* free pair of neutral nitrogen and calcium atoms, lowest electronic state found, classical scattering by the repulsive part of the potential, by centre-of-mass energy: scalar-relativistic MP2 (remark: not checked against measurements; less sure, as one determinant describes the pair poorly; the basis may hold a barely bound electron too tightly) diffusion cross-section Q⁽¹⁾ at E = 300 eV 1.17 Å², diffusion cross-section Q⁽¹⁾ at E = 1000 eV 0.512 Å², diffusion cross-section Q⁽¹⁾ at E = 3000 eV 0.202 Å²
* zinc-blende AlAs, interstitial Mo atom, with the pure elements as reservoirs: HSE06 (remark: a lower state may be missing; a hybrid suits this metal reservoir poorly; not checked against measurements) formation energy for E_F in the middle of the band gap 2.81 eV, most stable charge state with the Fermi level at midgap 0.00 e, energy of formation for net charge +2 with the electron chemical potential at the VBM 1.34 eV, energy of formation for net charge +1 with the electron chemical potential at the VBM 1.78 eV, energy of formation for net charge 0 with the electron chemical potential at the VBM 2.81 eV
* gas-phase dissociative ionization e⁻ + MoCl2(OEt) → MoCl2⁺ + OEt + 2 e⁻: B2GP-PLYP-D3(BJ)//ωB97X-D3(BJ) (remark: not checked against measurements; a structure keeps a stray imaginary mode) thermochemical threshold E_th(0 K) 12.57 eV
* InGaZnO4 (R3m) with W on 25% of the Zn sites (3.1×10²¹ cm⁻³), crystal with Ga and Zn in separate layers, periodic array of neutral dopants, at the undoped r2SCAN lattice, site symmetry m, no spin-orbit coupling: LAK on r2SCAN geometries (remark: not checked against measurements; another form is close in energy, and other methods may prefer it; its carriers are neither clearly free nor bound; the valence band edge is ill-defined) mean energy of the second-lowest majority-spin W d level in the conduction band (above the valence band edge) 4.42 eV, bottom of the second-lowest majority-spin W d level in the conduction band (above the valence band edge) 4.14 eV, top of the second-lowest majority-spin W d level in the conduction band (above the valence band edge) 4.67 eV, filling of the second-lowest majority-spin W d level in the conduction band 0.0 %, share on W of the second-lowest majority-spin W d level in the conduction band 53 %
* aqueous-phase silicon–nitrogen bond hydrolysis assisted by H3PO4 in silicon nitride modeled as the Si(NH2)F2-NHSiH3 cluster, 3 further explicit waters, etchant at 1 mol/L, associative path: ωB97M-V/C-PCM//B3LYP-D4 (remark: this method missed its lab check) Gibbs free energy change ΔG from the free reactants to the 7th intermediate (adduct) at 25 °C -46.0 kJ mol⁻¹, Gibbs energy of the eighth transition state relative to the separated reactants (Si-N breaks, 25 °C) -7.6 kJ/mol, ΔG(separated reactants → product complex) at 25 °C -49.8 kJ mol⁻¹
* cubic ZrN (zirconium nitride) [#225], interstitial Al atom: optB86b-vdW on r2SCAN geometries (remark: not checked against measurements) solution energy of Al relative to bulk Al 8.03 eV
* the gas-phase ion-pair formation e⁻ + HfI2 → HfI⁺ + I⁻ + e⁻: PBE0-D3(BJ)//ωB97X-D3(BJ) (remark: not checked against measurements) thermochemical threshold E_th(0 K) 7.63 eV
* clean (111) surface of copper, Mo atom (in Cl4Mo; bonded to 4 Cl, and to 3 Cu of the surface) of the adsorbed product of the step MoCl5 → MoCl4* + Cl*, coverage 1.14 per nm²: PBEsol ΔSCF on r2SCAN+rVV10 geometries (remark: its lab check passed, but had no case like this; its calibration, in a metal, may not carry over; the product may have lower forms; about the mean of a spin-split line; less sure for a transition metal in a compound) Mo 3d5/2 XPS peak position on a Fermi-referenced binding-energy scale calibrated with one measured line 228.00 eV
* Cl-covered Si(001)-2×1, reaction PH3(g) + Cl* → PH2* + HCl(g) (exchange with a surface group; the two bonds swap partners) at a surface Ge atom next to Si, 2.36 nm² cell: transition-state theory on rev-vdW-DF2//r2SCAN+rVV10 (remark: not checked against measurements) log10 r (r in s⁻¹ per free site), from the gas phase at 1 Torr and 400 °C -2.0, log10 r (r in s⁻¹ per free site), from the gas phase at 1 Torr and 600 °C -1.0, log10 r (r in s⁻¹ per free site), from the gas phase at 1 Torr and 800 °C -0.3, log10 r (r in s⁻¹ per free site), from the gas phase at 1 Torr and 1000 °C 0.2
* non-crystalline HfO2 with 6.7 surface OH groups per square nanometer, HfCl4 adsorbed on a full inhibitor layer of butylamine (bound by BuNH2 + OH* → C4H10N* + H2O; 4.2 per nm²), less one molecule per cell,, 1.19 nm² cell: optB88-vdW//r2SCAN+rVV10 (remark: not checked against measurements; includes a rearrangement of the surface; one patch of a glass that a learned potential made) molecular adsorption energy (negative if bound) -1.95 eV
* AlN(0001) face with θ_OH = 3/4 and θ_H2O = 1/4 on the topmost Al sites, etch step *Al + *OH + HF(g) + HF(g) → *Al-F + HF(g) + H2O(g) (HF turning OH into H2O, with a second HF as the proton's relay), 1.00 nm² cell: HSE06-D3(BJ)//r2SCAN+rVV10 (remark: not checked against measurements; a higher saddle may lie on the way; other bonds change too; the polar slab has an unscreened field; the saddle covers only a later part of the step; the surface is metastable, as it has a lower form) activation energy from the adsorbed state 0.72 eV, transition state energy E_TS referenced to the free reactants -0.84 eV, effective barrier (largest energy rise from an earlier to a later state along the pathway, including desorption) 1.19 eV
* (111) face of silicon in which each topmost atom carries one CH3, O atom (in H2O, which has no bond to the surface; bonded to 2 H) of reacted H2O2 (split into H2O (with no bond to the surface) and O (on Si)), coverage 0.87 per nm²: r2SCAN on r2SCAN+rVV10 geometries (remark: other products may be lower; less sure, as electrons probably drifted into a level that the hole pulls down) final-state Bader charge of O, including the core-hole charge -0.78 e, number of electrons gained by the adsorbate on core-hole formation from Bader analysis, which overestimates the charge transfer 0.13